Computed values

| compound | symmetry | functional | volume [Å³/atom] |
|---|---|---|---|
| Ba4CoS5 | Pca21, no. 29 | r2SCAN meta-GGA | 30.1 |